Simulation summary

Crystal  Space group  System  Functional  Q$_{Bader}$(Pt), lowest-energy state [e]  m_Pt, lowest-energy state [μ_B]  Relaxation volume Ω$_{rel}$ of the lowest-energy state [Å^3]  d$_{min}$(Pt-C) in the lowest-energy configuration [Å]
cubic zirconium carbide  Fm$\bar{3}$m  Pt diffusing by the vacancy mechanism, substitutional on the Zr site, paired with V_Zr  r2SCAN meta-GGA  -0.36  0  -7.5  2.23